ZnInGaO$_4$ [R3m], Ta atom occupying a Zn lattice site (TaZn), ordered cell, q = +3, no phonon-electron scattering, n$_{def}$ = 1e20 cm⁻³, isotropic average by r2SCAN + T-matrix and Boltzmann transport (remark: this method missed its lab check on dopants that give free carriers; the real, disordered material conducts heat much less well) → lattice thermal conductivity at 300 K (with only the defect's mass change) 19.4 W/(m K)
NiSi(010) (clean surface, Pnma indexing, b = shortest axis), O atom (in C2F3O; bonded to C, and to Si of the surface) of reacted CF3COOH (split into OH (on Si) and C2F3O (on Ni and Si)), surface coverage 0.89 nm⁻² by r2SCAN+rVV10 (remark: the thin slab distorts; the surface is metastable, as it has a lower form; other products may be lower) → bond length O-C 1.39 Å, bond length O-Si (to the surface) 1.67 Å, height above the adsorbate-free surface's top heavy atom 1.4 Å
polar orthorhombic (Pca21) ZrO2 with Ga on 6.25% of the cation sites and Nb on 6.25% of the cation sites, stress-free, one quasi-random Zr28Ga2Nb2O64 cell by HSE → mean static permittivity (at fixed strain) 27.1, static permittivity along the long axis a (at fixed strain) 20.9, static permittivity along b (at fixed strain) 29.8, static permittivity along the polar axis c (at fixed strain) 30.5
the fcc Al(111) / Si-terminated fluorite CoSi2(111) junction, listed from the bottom up, matched at 7:4 surface cells, strained by up to 0.3%, each crystal's close-packed rows turned from the last one's by 19° by RPBE (remark: the same calculation in r2SCAN missed its lab check; an idealized interface) → work of adhesion (between the lower Al and the upper CoSi2) 1.50 J/m²
CH$_3$CH on the mixed nitrogen/titanium-terminated TiN (100) surface by rev-vdW-DF2 → net Bader charge on the adsorbate -0.12 e, work function change on adsorption (one adsorbate per 1.07 nm²) -0.05 eV, highest harmonic wavenumber of the adsorbate 2986 cm-1
SF$_6$ adsorbate on the (101) surface of α-cristobalite SiO$_2$ bearing 2.4 Me3SiO– and 2.4 OH groups per nm², molecularly adsorbed at 0.61 per nm² by r2SCAN+rVV10 (remark: one of several forms of this termination) → deformation energy of the surface 0.01 eV, deformation energy of the adsorbate 0.00 eV, interaction energy of the deformed adsorbate and surface -0.26 eV, nonlocal dispersion term of the adsorption energy -0.20 eV
octafluorocyclobutane adsorbed on hydroxylated monoclinic HfO2(-111), with 2.3 terminal OH and 2.3 bridging OH per nm², molecularly adsorbed at 0.76 per nm² by r2SCAN+rVV10 → deformation energy of the surface 0.03 eV, deformation energy of the adsorbate 0.03 eV, interaction energy of the deformed adsorbate and surface -0.72 eV, nonlocal dispersion term of the adsorption energy -0.41 eV
aqueous etch step in which water, assisted by HF, cleaves the Si-Si bond of the Si cluster model Si(OH)$_3$-SiH$_3$, associative attack at 1 molar etchant, with 3 more water molecules included explicitly by ωB97M-V/SMD//B3LYP-D4 (remark: this method missed its lab check) → electronic energy of the reactant complex relative to the separated reactants -43.8 kJ/mol, electronic energy of the first transition state relative to the separated reactants (Si-O forms) 2.4 kJ/mol, electronic energy of the intermediate relative to the separated reactants (adduct) -4.3 kJ/mol, electronic energy of the second transition state relative to the separated reactants (Si-Si breaks and 5 H transfers) 46.3 kJ/mol, electronic energy of the product complex relative to the separated reactants -145.1 kJ/mol